Cu2O(100) with 5.6 bridging OH per nm² (a model of copper's native oxide), reaction Ru(EtCp)2 → Ru(EtCp)* + EtCp* (Ru(EtCp)2 = bis(ethylcyclopentadienyl)ruthenium), 1.43 nm² cell
functional: r²SCAN+rVV10
remark: not checked against measurements
reaction energy (from the separated reactants to the adsorbed products): 1.58 eV

AlMe2Cl adsorbed on Si0.5Ge0.5(100), with OH on each dimer's Si and H on its Ge, on alternate sides of the row, coverage 0.82 per nm², intact
functional: RPA@PBEsol//r²SCAN+rVV10
remark: not checked against measurements; one random arrangement of the alloy; counts from the monomer, though the vapour can be largely dimers
adsorption energy (negative if bound): -1.42 eV

breaking of the Si-O bond in a cluster model of SiO2, SiF3-OSiH3, on reaction with NH3 in the aqueous phase, 3 added explicit waters, c(etchant) = 1 mol/L, along the associative path
functional: ωB97M-V/SMD//B3LYP-D4
remark: this method missed its lab check
electronic energy of the reactant complex relative to the separated reactants: -28.6 kJ/mol
electronic energy of the first intermediate relative to the separated reactants (adduct): -52.3 kJ/mol
electronic energy of the second transition state relative to the separated reactants (Si-N forms): -22.3 kJ/mol
electronic energy of the second intermediate relative to the separated reactants (adduct): -98.3 kJ/mol
electronic energy of the third transition state relative to the separated reactants (2 H transfers): -52.5 kJ/mol
electronic energy of the third intermediate relative to the separated reactants (adduct): -76.1 kJ/mol

thermal ALD of Ir on Ir(111) from Ir(MeCp)(chd), then CH3CH2OH, doses: 10 Pa for 2 s then 100 Pa for 10 s, with 5 s purges, chd: 1,3-cyclohexadiene
functional: a mean-field microkinetic model on RPBE//rev-vdW-DF2 (worse than guessing on published processes)
remark: this model missed its lab check; the model has no sink for the precursor's carbon, so any that stays limits growth; no growth of Ir; that may be false, as this functional puts deposition too far uphill
net Ir growth per cycle (100 °C): 0.00 atoms/nm²
net Ir growth per cycle (200 °C): 0.00 atoms/nm²
net Ir growth per cycle (300 °C): 0.00 atoms/nm²
net Ir growth per cycle (400 °C): 0.00 atoms/nm²

hydrogenated amorphous SiC with 42 atomic percent hydrogen (simulated as Si40C44H60), reaction Si-CH3 + NH3 → Si-NH2 + CH4 of one molecule with one Si-CH3 bond, attack at Si in 4-fold C coordination, breaking a typical 1.89 Å bond to C, which has 3 H and 1 Si nearest neighbors and bond angles of 111°, 111° and 112° with that bond
functional: PBE0-D3(BJ) on r²SCAN+rVV10 geometries
remark: not checked against measurements; the glass is a bond-switching model
energy of the molecule beside the bond before it reacts (relative to the free gas and the empty glass): 0.39 eV

interstitial Sc impurity in hydrogenated silicon carbonitride dielectric (amorphous SiCN:H, [H] = 39 at.%), charge 0 e, most stable site in each amorphous cell, cell-averaged
functional: DFT-r2SCAN
remark: the glass is a bond-switching model
Bader charge of Sc: 1.59 e
net spin moment: 1 μB

single-silanol-terminated (101) surface of α-cristobalite SiO2 with a hydroxyl density of 4.9 nm⁻², etch step (*CH2)(*O)2SiF + HF(g) + H2O(g) → (*CH2)(*O)SiF2 + *OH + H2O(g) (HF breaking the Si-O back bond, with H2O as the proton's relay; CH2 in place of one of the site's O neighbours), cell area 1.63 nm²
functional: HSE06-D3(BJ)//r²SCAN+rVV10 with a ωB97M-V cluster correction
remark: not checked against measurements
co-adsorption energy of both molecules before reaction (negative if bound): -1.22 eV
reaction energy (from the separated reactants to the separated products): 0.22 eV
reaction energy (from the separated reactants to the adsorbed products, before desorption): -0.27 eV

electron-impact fragmentation of VH4 gas into a rearranged VH3⁺ cation and the atomic anion H⁻
functional: ωB97M-V//ωB97X-D3(BJ)
remark: not checked against measurements
thermochemical threshold energy at 0 K: 7.73 eV

InN in P63mc, (10-10) inversion domain boundary with the IDB* structure, repeat distance 31 Å
functional: HSE06 on r²SCAN geometries
remark: not checked against measurements; a shift away from the gap comes only from the repetition
calculated band gap narrowing: -0.007 eV
valence band edge relative to the perfect crystal's: 0.009 eV
conduction band edge relative to the perfect crystal's: 0.016 eV

HfRhGe in Pnma, r²SCAN geometry, b < a < c setting
functional: HSE06 + Boltzmann transport with a constant relaxation time
remark: the same calculation in r2SCAN missed its lab check on Hall coefficients for a constant mean free path
ordinary weak-field Hall coefficient at 295 K (negative if electron-like) (field along a): -0.639 ×10⁻¹⁰ m³/C
ordinary weak-field Hall coefficient at 295 K (negative if electron-like) (field along b): 2.42 ×10⁻¹⁰ m³/C
ordinary weak-field Hall coefficient at 295 K (negative if electron-like) (field along c): 1.29 ×10⁻¹⁰ m³/C
ordinary weak-field Hall coefficient at 295 K (negative if electron-like) (averaged over directions): 1.02 ×10⁻¹⁰ m³/C

an isolated pair of neutral Mg and Si atoms, lowest electronic state found, positive if the Si end is positive
functional: scalar-relativistic r²SCAN
dipole moment (0.1 Å apart): 1.62 D
dipole moment (0.125 Å apart): 1.36 D
dipole moment (0.15 Å apart): 1.15 D
dipole moment (0.2 Å apart): 1.64 D
dipole moment (0.25 Å apart): 1.68 D
dipole moment (0.3 Å apart): 1.58 D

the gas-phase dissociative ionization e⁻ + IMe → C4H5N2 (SMILES C[N+]1=[C-][N]C=C1) + CH3⁺ + 2 e⁻, parent molecule: 1,3-dimethylimidazol-2-ylidene
functional: r²SCAN-D4//ωB97X-D3(BJ)
thermochemical threshold energy at 0 K: 13.01 eV

amorphous InGaZnO4 of low density (4.75 g/cm³), O atom (bonded to 1 In, 1 Ga and 1 Zn; to 2 In, 1 Ga and 1 Zn without the defect; 3.40 Å from the defect) at an O vacancy (charge +2; the missing O was bonded to 3 In; nearest metals In at 2.4 Å, In at 2.6 Å, In at 2.9 Å, Zn at 3.1 Å and In at 4.0 Å)
functional: LAK on r²SCAN geometries
remark: such values missed their lab check; a learned potential made the glass
quadrupole coupling C_Q of ¹⁷O: -3.32 MHz

amorphous Ga-Zn oxide (Ga:Zn = 2:1), Ga atom (bonded to 5 O; 2.52 Å from the defect) at an O vacancy (charge +2; the missing O was bonded to 3 Ga; nearest metals Ga at 2.4 Å, Ga at 2.5 Å, Ga at 2.6 Å, Ga at 2.8 Å and Zn at 3.0 Å)
functional: DFT-r2SCAN
remark: not checked against measurements; a learned potential made the glass; includes a lasting rearrangement of the glass; without the cell's charged background, about 0.2 eV higher per unit of positive charge; with the core hole its sign may differ
initial-state Ga 1s binding-energy shift (relative to its element's mean in the defect-free film): -0.38 eV
initial-state Ga 1s binding-energy shift (relative to the same atom without the defect): 0.05 eV

isolated neutral Mg–Rb diatomic system, lowest electronic state found, relative to the separated-atom limit
functional: scalar-relativistic Hartree-Fock
remark: not checked against measurements
interaction energy (1.1 Å apart): 69.47 eV
interaction energy (1.2 Å apart): 50.24 eV
interaction energy (1.3 Å apart): 36.35 eV
interaction energy (1.4 Å apart): 26.43 eV
interaction energy (1.5 Å apart): 19.42 eV
interaction energy (1.6 Å apart): 14.51 eV

wurtzite AlN, interstitial H complexed with a native N interstitial, charge 0, C1 symmetry, local vibrational mode: the 4th highest of 4, a bend or wag of H across its bond to N
functional: DFT-r2SCAN
share of the mode's kinetic energy (on the defect's H): 0.84
share of the mode's kinetic energy (on the defect's N): 0.03
share of the mode's kinetic energy (on an N 1.46 Å from the defect's N): 0.02
share of the mode's kinetic energy (on an Al 1.87 Å from the defect's N): 0.02
angle of the motion from the c axis (for the defect's H): 64 degrees